DFT results

At the harmonic transition-state theory on RPBE//rev-vdW-DF2 level, the reaction between adsorbed cyclo[C(C(CH2)(CH3))CHCHC(CH3)CHCH] and adsorbed O that yields adsorbed cyclo[C(C(CH2)2)CHCHC(CH3)CHCH] and OH on Ru(10-15) shows a 200 °C forward rate constant per site at unit coverages, log10(k/s⁻¹) of -4.2, a 300 °C forward rate constant per site at unit coverages, log10(k/s⁻¹) of -1.2, a 400 °C forward rate constant per site at unit coverages, log10(k/s⁻¹) of 0.9 and a log10 of the reverse rate coefficient in s⁻¹ per surface site at 300 °C, for unit coverages of the reacting species of 1.5. According to harmonic transition-state theory on RPBE//rev-vdW-DF2, CCCHO* dissociation into HCO* and C2* on Mo(110) has a log10(kf/s⁻¹) at 200 °C of 4.3, a log10(kf/s⁻¹) at 300 °C of 6.0, a log10(kf/s⁻¹) at 400 °C of 7.1 and a log10 of the reverse rate coefficient in s⁻¹ per surface site at 300 °C, for unit coverages of the reacting species of 1.2.